Simulation summary

Calculations on tetragonal Ca2Sr2SiGe in P-4m2 (external pressure of 3 GPa) with DFT (r2SCAN) yield a volume of 31.5 Å³/atom.

With v2-sregTM, we obtain for trigonal HgPbS in P3m1 a calculated band gap of 0.32 eV.

Calculations on cubic HfCrRuAl in F-43m with DFT-PBEsol yield a Poisson's ratio (Hill average) of 0.263, a longitudinal speed of sound in a polycrystal of 5.621 km/s, a transverse speed of sound in a polycrystal of 3.188 km/s and an elastic Debye temperature of 427.6 K.

With PBEsol+DMFT, we obtain for cubic CrBiO3 in Pm-3m (remark: not the ground state) a largest lasting moment of a d shell in the paramagnet of 2.852 μB and a largest instantaneous moment of a d shell of 3.006 μB.

Calculations on YCu2AlCd in I4mm (at 5 GPa) with DFT-PBEsol yield a density of states within about 0.2 eV of the Fermi level of 0.616 states/eV per atom.

With DFT-PBEsol, we obtain for orthorhombic Al5N3O3 in Pmm2 a formation energy of -2.13 eV/atom.

Calculations on TaVNi12Ga2 in I4/mmm with DFT (r2SCAN) yield a volume of 11.3 Å³/atom.

With DFT (r2SCAN), we obtain for tetragonal ordered Mg0.5Zn0.5Se in P4/mmm a calculated band gap of 0.00 eV.

With DFT-PBEsol, we obtain for tetragonal PdNi2In in P4/mmm (+2% biaxial strain parallel to (001)) a density of states within about 0.2 eV of the Fermi level of 1.071 states/eV per atom, a mean Fermi velocity of 2.401 10⁵ m/s, a spin polarisation near the Fermi level of -32.62 %, a largest spin moment on one atom of 0.215 μB, an energy relative to the unstrained cell of 4.872 meV/atom and a mean in-plane stress, positive in tension of 2.505 GPa.

Calculations on K3RbMgP2 in R3m with PET-MAD-S 1.6 (machine-learned potential) yield a lowest optical phonon at the zone centre (negative if imaginary) of 45.52 cm⁻¹.

With DFT (r2SCAN), we obtain for Ba2Ta3O8 in C2/m (on the lattice of Ba2Ru3O8) a mean distance to the nearest neighbour of 2.100 Å and a mean distance from the Ta site to its 6 nearest neighbours of 2.063 Å.

With HLE17, we obtain for cubic HgSnBi2 in Fm-3m (external pressure of 1.5 GPa) (remark: doubtful) a density of states within about 0.2 eV of the Fermi level of 0.658 states/eV per atom and a mean Fermi velocity of 8.020 10⁵ m/s.

With DFT (r2SCAN), we obtain for a freestanding sheet of PdNb2S6 a work function of 5.74 eV.

Calculations on trigonal SnGe4C7 in P3m1 with DFT-PBEsol yield a calculated band gap of 0.00 eV.

Calculations on tetragonal PtZn3 in I4/mmm with DFT-PBEsol yield a formation energy of -0.40 eV/atom.

Calculations on orthorhombic HgZn4S3Se2 in Imm2 with DFT (r2SCAN) yield a lattice constant a of 3.950 Å, a lattice constant b of 3.950 Å, a lattice constant c of 28.22 Å, a density of 5.402 g/cm³ and a mean distance to the nearest neighbour of 2.399 Å.

Calculations on monoclinic ordered Al0.5Ga0.5N in P2_1/m with r²SCAN+D3(BJ) yield a density of states within about 0.2 eV of the Fermi level of 0.204 states/eV per atom.

With MACE-MPA-0 (machine-learned potential), we obtain for CrRuGa in P3m1 (remark: without LO-TO splitting) a highest zone-center phonon of 234 cm-1.

Calculations on rhombohedral Co2Pd2Ni3 in R3m with EAM (force field) yield a lowest optical phonon at the zone centre (negative if imaginary) of 49.64 cm⁻¹.

With DFT-PBEsol, we obtain for monoclinic Hg2AlBi5 in Cm (remark: doubtful: the result may have an error that comes from the set-up or the analysis) a lattice constant a of 9.629 Å, a lattice constant c of 6.807 Å and a β of the conventional cell of 132.9 °.

With DFT-PBEsol, we obtain for trigonal CsScMnI6 in P312 (+1.5% biaxial strain parallel to (0001)) a volume of 45.5 Å³/atom.

With hybrid DFT (HSE06), we obtain for orthorhombic Ba4BiI5 in Immm (remark: doubtful: the differences between the cells may be largely numerical noise or rounding) a calculated band gap of 1.88 eV.

Calculations on monoclinic Au2Co2TeO6 in C2/m (+4.5% biaxial strain parallel to (010)) with DFT (r2SCAN) yield a lattice constant a of 5.589 Å, a lattice constant b of 9.013 Å, a lattice constant c of 6.621 Å, a density of 7.543 g/cm³, a mean distance to the nearest neighbour of 2.005 Å and a shortest distance from Te to its first shell of neighbours of 1.928 Å.

With DFT (r2SCAN), we obtain for tetragonal ordered In0.8Ga0.2P in I-4 a transverse speed of sound in a polycrystal of 2.864 km/s and an elastic Debye temperature of 326.7 K.